Formula	Symmetry	System	Theory	Remark	Result
trigonal ZrTiS2Se2	P3m1	-4.5% biaxial strain in the (0001) plane, other dimensions held	MACE-MPA-0+D3(BJ) (machine-learned potential)	without LO-TO splitting	top optical phonon 354 cm⁻¹
rhombohedral InGaO3	R-3	-2.4% biaxial strain in the (0001) plane	GLLB-SC	-	mean electron mass 0.26 electron masses